Crystal & Symmetry & Case & Functional & Remark & Calculated band gap Eg [eV] \\
\hline
calcium chromium oxide (CaCrO2) & P4/mmm, No. 123 & - & LDA & not the ground state & 0.0 \\
ReMoO6 & P4/mmm & - & revTPSS & - & 0.0 \\
magnesium indium vanadium oxide (Mg2InVO6) & R3, No. 146 & - & r2SCAN & - & 2.0 \\
GeBiS & C2/m, No. 12 & - & HSE06 & - & 0.0 \\
FePtPdCu & F-43m & - & SCAN+rVV10 & - & 0.0 \\
V2Pt3S4Se6 & P3m1 & - & rev-vdW-DF2 & - & 0.0 \\
Y2PdZnO6 & R-3 & - & HSE06 & - & 3.4 \\
yttrium tungsten fluoride (YWF6) & Fm-3m, No. 225 & - & LDA & - & 0.0 \\
gadolinium lutetium nitride (GdLu5N6) & C2/m, No. 12 & - & HSE06 & - & 0.6 \\
C4H4GaI3N2 & P-1, No. 2 & -1.2% (010) biaxial strain & r2SCAN+D3(BJ) & - & 2.5 \\
Cd6S5Te & R3, No. 146 & uniaxial strain ∥ [1-100]: +0.5% & r2SCANh & - & 1.9 \\
C8H5NiS5 & P21, No. 4 & pressurized to 3 GPa & HSE06+D3(BJ) & - & 1.0 \\
ZrNbSi2Bi2 & P4mm & - & HSE06 & - & 0.0 \\
Ta2Co2SiGe & Pm, No. 6 & with the lattice vectors of Ta2Pt2SiGe & r2SCAN+rVV10 & - & 0.0 \\
rubidium gadolinium telluride (RbGdTe2) & R-3m, No. 166 & - & PBEsol & - & 0.7 \\
TiW & Cmmm & - & r2SCAN+rVV10 & - & 0.0 \\
CsHBr2 & I4/mcm, No. 140 & +1.5% shear, axes [110] and [001] & DD-r2SCANH & - & 7.3 \\
TlAlPAs & Pmm2 & - & TPSSh & - & 0.6 \\
Cs-Na-Li-Bi compound CsNa4LiBi2 & P3m1, No. 156 & - & HSE06 & doubtful: the gap is so narrow that the bands may be crossed or inverted & 0.1 \\
rubidium sodium gold antimonide (Rb3NaAu2Sb2) & Pm, No. 6 & - & HSE06 & - & 1.3 \\
Li2MnSiSe4 & I-42m, No. 121 & - & MS2 & - & 2.0 \\
LiIn5S4Se4 & P-42m & -2% uniaxial strain along [110] & r2SCAN & - & 1.6 \\
Mn-Pt compound Mn3Pt5 & P2/m, No. 10 & - & PBEsol+DMFT & - & 0.0 \\
potassium iron fluoride (KFeF6) & R-3, No. 148 & - & vdW-DF-cx & - & 1.5 \\